Computed values

Task: estimate the HSE06 result for the Sc$_3$Ru$_3$BP$_2$(10-10) surface (P-62m) (5.6 Å thin film).
Answer: work function Φ 3.5 eV